Task: estimate the ωB97X-D3(BJ) result for the MoO2(NH2)Br + NH3 → MoO2(NH2)2 + HBr protolysis transition state in the gas phase (S = 0 pathway).
Answer: d(H–Br) of the forming bond 1.59 Å and Mayer bond order between the bond-forming H and Br atoms 0.70

Q: What does ωB97X-D3(BJ) give for the pre-reactive complex for the protonolysis reaction WBr3F2 + HF → WBr2F3 + HBr in the gas phase (spin multiplicity 2)?
A: The d(H–Br) for the bond formed by the reaction is 2.41 Å and the hydrogen-bromine bond order from Mayer analysis for the bond that the reaction forms is 0.08.